DFT results

Within DFT-r2SCAN, Fr2ZnGe (space group Cmcm) is found to have an avg. Bader vol. (Fr) of 45.7 Å3, an avg. Bader vol. (Zn) of 28.5 Å3 and an avg. Bader vol. (Ge) of 43.5 Å3.
Y2ScGa2 (space group P4/mbm) was studied in DFT-r2SCAN, where its avg. Bader vol. (Y) equals 18.2 Å3, its avg. Bader vol. (Sc) equals 19.4 Å3 and its avg. Bader vol. (Ga) equals 31.7 Å3.
SrCo3Ga2 (space group P6/mmm) was studied in DFT-r2SCAN, where its avg. Bader vol. (Sr) equals 17.5 Å3, its avg. Bader vol. (Co) equals 16.1 Å3 and its avg. Bader vol. (Ga) equals 15.7 Å3.
Within DFT-r2SCAN, Bi4Cu3V2O14 (space group P-1) is found to have an avg. Bader vol. (Bi) of 18.5 Å3, an avg. Bader vol. (Cu) of 10.3 Å3, an avg. Bader vol. (V) of 7.5 Å3 and an avg. Bader vol. (O) of 13.5 Å3.
Within DFT-r2SCAN, MgCu2Zn4 (space group I4/mmm) is found to have an avg. Bader vol. (Mg) of 6.3 Å3, an avg. Bader vol. (Cu) of 13.7 Å3 and an avg. Bader vol. (Zn) of 16.4 Å3.
Within DFT-r2SCAN, Li3Er2YSe6 (space group C2/m) is found to have an avg. Bader vol. (Li) of 4.1 Å3, an avg. Bader vol. (Er) of 15.3 Å3, an avg. Bader vol. (Y) of 14.9 Å3 and an avg. Bader vol. (Se) of 36.0 Å3.
TmPtP (space group P-6m2) was studied in DFT-r2SCAN, where its avg. Bader vol. (Tm) equals 14.3 Å3, its avg. Bader vol. (Pt) equals 22.5 Å3 and its avg. Bader vol. (P) equals 18.3 Å3.
Within r2SCAN+U, Li2InVF6 (space group P1) is found to have an avg. Bader vol. (Li) of 3.1 Å3, an avg. Bader vol. (In) of 27.2 Å3, an avg. Bader vol. (V) of 7.8 Å3 and an avg. Bader vol. (F) of 15.7 Å3.
Within r2SCAN+rVV10, C12H8N2O4S3 (space group P-1) is found to have an avg. Bader vol. (C) of 10.3 Å3, an avg. Bader vol. (H) of 6.0 Å3, an avg. Bader vol. (O) of 16.0 Å3, an avg. Bader vol. (N) of 6.9 Å3 and an avg. Bader vol. (S) of 24.1 Å3.
Within DFT-r2SCAN, Y3Pd7P4 (space group C2/m) is found to have an avg. Bader vol. (Y) of 14.2 Å3, an avg. Bader vol. (Pd) of 17.3 Å3 and an avg. Bader vol. (P) of 17.4 Å3.
Within DFT-r2SCAN, Ba8InGe2 (space group C2/m) is found to have an avg. Bader vol. (Ba) of 39.0 Å3, an avg. Bader vol. (In) of 68.5 Å3 and an avg. Bader vol. (Ge) of 54.0 Å3.
Within DFT-r2SCAN, Ti5Zn2 (space group C2/m) is found to have an avg. Bader vol. (Ti) of 14.5 Å3 and an avg. Bader vol. (Zn) of 20.1 Å3.
Y2Fe3CoSi4 (space group P-4m2) was studied in DFT-r2SCAN, where its avg. Bader vol. (Y) equals 14.3 Å3, its avg. Bader vol. (Fe) equals 13.6 Å3, its avg. Bader vol. (Co) equals 13.9 Å3 and its avg. Bader vol. (Si) equals 17.0 Å3.
Sr4PdO6 (space group R-3c) was studied in DFT-r2SCAN, where its avg. Bader vol. (Sr) equals 16.5 Å3, its avg. Bader vol. (Pd) equals 10.9 Å3 and its avg. Bader vol. (O) equals 14.3 Å3.
Within r2SCAN+rVV10, MnZrSe4 (space group P2/m) is found to have an avg. Bader vol. (Mn) of 10.6 Å3, an avg. Bader vol. (Zr) of 13.1 Å3 and an avg. Bader vol. (Se) of 29.1 Å3.
Within r2SCAN+rVV10, Cs2ScGaS4 (space group Fddd) is found to have an avg. Bader vol. (Cs) of 40.2 Å3, an avg. Bader vol. (Sc) of 11.2 Å3, an avg. Bader vol. (Ga) of 12.6 Å3 and an avg. Bader vol. (S) of 37.5 Å3.
Y3Ag4Si4 (space group Immm) was studied in DFT-r2SCAN, where its avg. Bader vol. (Y) equals 16.1 Å3, its avg. Bader vol. (Ag) equals 21.5 Å3 and its avg. Bader vol. (Si) equals 20.9 Å3.
Within r2SCAN+U, Ba4ZrV3O12 (space group C2) is found to have an avg. Bader vol. (Ba) of 22.2 Å3, an avg. Bader vol. (Zr) of 10.0 Å3, an avg. Bader vol. (V) of 6.8 Å3 and an avg. Bader vol. (O) of 13.0 Å3.
KAg2AlF6 (space group R-3) was studied in DFT-r2SCAN, where its avg. Bader vol. (K) equals 17.9 Å3, its avg. Bader vol. (Ag) equals 20.6 Å3, its avg. Bader vol. (Al) equals 3.0 Å3 and its avg. Bader vol. (F) equals 13.5 Å3.
Within DFT-r2SCAN, Dy2OS2 (space group Pnma) is found to have an avg. Bader vol. (Dy) of 14.9 Å3, an avg. Bader vol. (O) of 12.2 Å3 and an avg. Bader vol. (S) of 28.6 Å3.
K3EuF7 (space group Cm) was studied in DFT-r2SCAN, where its avg. Bader vol. (K) equals 19.5 Å3, its avg. Bader vol. (Eu) equals 13.7 Å3 and its avg. Bader vol. (F) equals 16.9 Å3.
BaLa5Se6 (space group C2/m) was studied in r2SCAN+rVV10, where its avg. Bader vol. (Ba) equals 26.1 Å3, its avg. Bader vol. (La) equals 23.9 Å3 and its avg. Bader vol. (Se) equals 33.9 Å3.
Fe2Ni8Ge (space group C2/m) was studied in DFT-r2SCAN, where its avg. Bader vol. (Fe) equals 10.3 Å3, its avg. Bader vol. (Ni) equals 11.0 Å3 and its avg. Bader vol. (Ge) equals 12.8 Å3.
Na6Ge2S7 (space group C2/c) was studied in DFT-r2SCAN, where its avg. Bader vol. (Na) equals 10.2 Å3, its avg. Bader vol. (Ge) equals 12.8 Å3 and its avg. Bader vol. (S) equals 36.9 Å3.
Within DFT-r2SCAN, Ca3Ni3Si2 (space group Pnma) is found to have an avg. Bader vol. (Ca) of 21.8 Å3, an avg. Bader vol. (Ni) of 16.9 Å3 and an avg. Bader vol. (Si) of 23.4 Å3.
Within DFT-r2SCAN, Ti5B2Bi (space group I4/mcm) is found to have an avg. Bader vol. (Ti) of 11.7 Å3, an avg. Bader vol. (B) of 14.7 Å3 and an avg. Bader vol. (Bi) of 33.1 Å3.
Within r2SCAN+rVV10, HfTeSe (space group P21/m) is found to have an avg. Bader vol. (Hf) of 13.9 Å3, an avg. Bader vol. (Te) of 38.8 Å3 and an avg. Bader vol. (Se) of 33.2 Å3.
NiTi6N4 (space group Cmcm) was studied in DFT-r2SCAN, where its avg. Bader vol. (Ni) equals 19.7 Å3, its avg. Bader vol. (Ti) equals 9.1 Å3 and its avg. Bader vol. (N) equals 11.4 Å3.
Within r2SCAN+rVV10, C10H9CdNO8 (space group P-1) is found to have an avg. Bader vol. (N) of 11.1 Å3, an avg. Bader vol. (H) of 4.6 Å3, an avg. Bader vol. (Cd) of 15.5 Å3, an avg. Bader vol. (C) of 7.9 Å3 and an avg. Bader vol. (O) of 16.4 Å3.
La3AsS2 (space group Immm) was studied in r2SCAN+rVV10, where its avg. Bader vol. (La) equals 22.8 Å3, its avg. Bader vol. (As) equals 33.6 Å3 and its avg. Bader vol. (S) equals 29.0 Å3.
Within r2SCAN+U, NaCoPO4 (space group P21/c) is found to have an avg. Bader vol. (Na) of 8.9 Å3, an avg. Bader vol. (Co) of 11.8 Å3, an avg. Bader vol. (P) of 2.8 Å3 and an avg. Bader vol. (O) of 17.6 Å3.
Within DFT-r2SCAN, CaGe4O9 (space group C2) is found to have an avg. Bader vol. (Ca) of 13.3 Å3, an avg. Bader vol. (Ge) of 7.0 Å3 and an avg. Bader vol. (O) of 14.2 Å3.